Computed values

Crystal & System & Theory & Remark & Thermodynamic transition level ε(0/-1) relative to the valence band maximum at a hydrostatic volumetric strain of -1.5% [eV] & Thermodynamic transition level ε(0/-1) relative to the valence band maximum at a hydrostatic volumetric strain of +1.5% [eV] & Ev-referenced 0/-1 charge-state transition energy at -2% biaxial strain in the (001) plane, most favourable orientation [eV] & Ev-referenced 0/-1 charge-state transition energy at +2% biaxial strain in the (001) plane, most favourable orientation [eV] & Thermodynamic transition level (0/-1) relative to the valence band maximum, uniaxial stress along [110] giving -1% strain, energetically preferred orientation [eV] & Thermodynamic transition level (0/-1) relative to the valence band maximum, uniaxial stress along [110] giving +1% strain, energetically preferred orientation [eV] \\
\hline
zinc-blende SiC & hydrogen–vacancy complex (H(i)–Vac(Si)), lowest formation energy configuration for each q & HSE06 & the spin is unsure; not checked against measurements & 1.505 & 1.549 & 1.417 & 1.432 & 1.448 & 1.493 \\